Calculated properties

Formula	Theory	Remark	Result
film of TiSi₂(021) (Cmcm) on BiAlO₃(11-20) (R3c)	r²SCAN+rVV10	-	d_min (film–substrate) 1.63 angstrom
Cr(110) in contact with SrO-terminated SrTiO₃(001)	r²SCAN+rVV10	-	equilibrium interfacial distance d_0 2.34 angstrom
I4/mmm SrO2(001) on R-3c LaAlO3(01-12)	r²SCAN+rVV10	-	d_min (film–substrate) 2.44 angstrom
film of SrHCl(001) (P4/nmm) on LaOS(111) (Cmce), lattice match 2	r²SCAN+rVV10	-	ideal work of separation 0.348 J/m^2; d_min (film–substrate) 3.04 angstrom; interfacial dipole energy 0.0498 eV
Co on top of a-ZrO₂	r²SCAN	a learned potential made the glass	work function of the separated electrode 4.38 eV; unrelaxed W_sep 1.96 J/m^2
P6/mmm YSi2(11-20) on F-43m GaAs(111)B	r²SCAN+rVV10 with HSE06 band edges	this method failed a lab check: a barrier's change between two metals on one substrate	electron injection barrier 1.10 eV; hole injection barrier 0.205 eV
MgCu₂(100) (Fd-3m)/BaO(100) (Fm-3m) Schottky contact	r²SCAN+rVV10 with HSE06 band edges	this method failed a lab check: a barrier's change between two metals on one substrate	electron injection barrier 0.613 eV; hole injection barrier 2.61 eV
film of SrNbO₃(010) (Pnma) on Au(110) (Fm-3m), lattice match 4	r²SCAN+rVV10	-	ideal work of separation 1.90 J/m^2; d_min (film–substrate) 2.81 angstrom; junction contact potential -2.60 eV